Computed values

When Mo on the Si site in 4H-SiC (4H polytype, quasicubic silicon site, +2 charge state, without phonon-electron scattering, orientational average) is calculated with r²SCAN + T-matrix and Boltzmann transport (remark: this method missed its lab check on dopants that give free carriers; the defect's scattering is probably a little low; rough, as it's largely extrapolated to long waves), the lattice thermal conductivity κ_L (300 K, 1e21 defects/cm³) is 62.2 W/m-K.